Computed values

We ran DFT (r2SCAN) on MgCd3SeTe3 in Cm and found that its electron effective mass is 0.13 m0. We ran HLE17 on MgGa2SnN4 in Pmm2 and found that its electron effective mass is 0.17 m0. We ran optB88-vdW on InF3 in R-3c and found that its electron effective mass is 0.50 m0. When Cu2InGaO4 in R-3m is calculated with DFT (r2SCAN), the electron effective mass is 0.52 m0. We ran rVV10 on C8H26Al2N4 in P-1 (remark: doubtful: the cell isn't fully relaxed) and found that its electron effective mass is 1.15 m0. When Cd2HgZnTe4 in Cm ([001]–[010] shear strain: +4.5%) is calculated with DFT (r2SCAN), the electron effective mass is 0.06 m0. We ran DFT-PBEsol on CsKNa2Mg4Bi4 in I4mm (remark: doubtful: the gap is so narrow that the bands may be inverted) and found that its electron effective mass is 0.05 m0. When TiSnS4 in P-4m2 is calculated with mBEEF, the electron effective mass is 0.60 m0. When HfSHCl in R3m is calculated with rVV10, the electron effective mass is 0.79 m0. When C6H10N2O4 in Ibam (pressure: 8 GPa) is calculated with r2SCAN+D3(BJ), the electron effective mass is 2.20 m0. We ran AK13 on cubic perovskite rubidium calcium hydride (ε_biax = +2.4% in the (001) plane) (remark: doubtful) and found that its electron effective mass is 0.93 m0. We ran DFT (r2SCAN) on monoclinic zirconia in P21/c ([100]–[010] shear strain: +4.5%) (remark: doubtful: the k-points may have missed a band edge, or a crossing of bands) and found that its electron effective mass is 1.62 m0. We ran GLLB-SC on wurtzite aluminum phosphide in P63mc (-2.25% (0001) biaxial strain, out-of-plane dimension fixed) (remark: doubtful) and found that its electron effective mass is 0.39 m0. We ran DFT (LDA) on C3H4I2O2 in P21/c (pressure: 1 GPa) and found that its electron effective mass is 2.96 m0. We ran DFT (r2SCAN) on AgZnAsO4 in I-4 and found that its electron effective mass is 0.35 m0. We ran DFT-PBEsol on Cd3Mg3S2Se4 in P3m1 (-3% axial strain in the [11-20] direction) and found that its electron effective mass is 0.15 m0.